{"formula": "polar orthorhombic HfO₂ (space group 29) with cation-site Ba at 6.25% and compensating O vacancies on 3.12% of the O sublattice", "case": "(111) film, 0% biaxial strain, one Hf₃₀Ba₂O₆₂ SQS", "xc": "r2SCAN+rVV10", "effective coordination of Ba atoms": 6.7, "average bond distance of Ba to its bonded neighbors [Å]": 2.599, "effective coordination of Hf atoms": 6.5, "average bond distance of Hf to its bonded neighbors [Å]": 2.125, "effective coordination of O atoms": 3.2, "average bond distance of O to its bonded neighbors [Å]": 2.126}
{"formula": "polar o-Hf₀.₅Zr₀.₅O₂ co-doped on the cation sublattice with Ba (3.12%) and W (3.12%)", "case": "zero stress, one Hf₁₅Zr₁₅BaWO₆₄ special quasirandom structure (SQS)", "xc": "r2SCAN+rVV10", "effective coordination of Ba atoms": 6.9, "average bond distance of Ba to its bonded neighbors [Å]": 2.488, "effective coordination of Hf atoms": 6.6, "average bond distance of Hf to its bonded neighbors [Å]": 2.132, "effective coordination of Zr atoms": 6.6, "average bond distance of Zr to its bonded neighbors [Å]": 2.142}
{"formula": "antipolar o-ZrO₂ (Pbca) with 3.12% of cation sites occupied by Ba and 3.12% by W", "case": "zero stress, one Zr₃₀BaWO₆₄ special quasirandom structure (SQS)", "xc": "r2SCAN+rVV10", "effective coordination of Ba atoms": 7.1, "average bond distance of Ba to its bonded neighbors [Å]": 2.510, "effective coordination of Zr atoms": 6.7, "average bond distance of Zr to its bonded neighbors [Å]": 2.150, "effective coordination of W atoms": 6.5, "average bond distance of W to its bonded neighbors [Å]": 1.979}